Simulation summary

Q: What does PBE give for TiNi$_{3}$Al$_{2}$(11-20) [P-3m1] (4.1 Å slab)?
A: The electronic density of states near the Fermi level (within about 0.2 eV) is 0.705 states/eV per atom.

Task: estimate the PBEsol result for HfMoN$_{2}$O$_{2}$ [C2/m] (remark: without LO-TO splitting).
Answer: top zone-centre optical mode 939 cm^-1

Q: What does PET-OMat-S+D3(BJ) (machine-learned potential) give for Hf$_{2}$ZrS$_{6}$ [C2/m]?
A: The minimum optical phonon frequency ω$_{min}$ at the Γ point (imaginary modes negative) is 59.88 cm^-1.

Q: What does WC give for a (10-10) thin film of CdSe (about 11 Å thick, with tellurium in place of the outermost selenium)?
A: The conduction band minimum below the vacuum level is 4.21 eV.

Task: estimate the revPBE result for CrB-type NiB(001) (10.4 Å slab).
Answer: electron work function 5.10 eV

Task: estimate the PBEsol result for Cs$_{2}$Cd$_{2}$I$_{5}$Br [I4/mmm].
Answer: E$_{f}$ -1.15 eV per atom

Task: estimate the PBEsol result for Al$_{2}$B$_{3}$P$_{5}$ [Cm].
Answer: volume 14.7 Å^3/atom

Task: estimate the PET-OMat-S (machine-learned potential) result for a neutral Zr vacancy in HfZrN2 [I41/amd] (32-atom cell, from the pure elements).
Answer: energy of formation 2.50 eV

Q: What does HSE06 give for calcite-type FeCO$_{3}$?
A: The maximum atom-resolved spin moment is 3.533 μ_B.
Experiment gives FeCO3 (R-3c) an ordered moment of 5 μB (calcite type, for Fe, neutron diffraction).

Q: What does LAK give for a neutral oxygen vacancy (V$_{O}$) (next to 3 Rh and 1 Zn) in MgZnRh$_{4}$O$_{8}$ [F-43m] (vs. pure elements, 28 atoms/cell) (remark: doubtful: it includes the strain energy of another functional's geometry)?
A: The energy of formation is 3.36 eV.

Q: What does EAM (force field) give for L1₀-ordered AuAg?
A: The volume is 16.8 Å^3/atom.

Q: What does PBE0@PBE give for phosphorus on the oxygen site (P$_{O}$) in stishovite (SiO$_{2}$) [P4$_{2}$/mnm] (doped at 1 in 16, biaxially strained by -3.6% in the (001) plane)?
A: The calculated energy of the lowest unoccupied state relative to the highest occupied state is 2.500 eV, the total magnetic moment per cell is 1 μ_B and the maximum atom-resolved spin moment is 0.330 μ_B.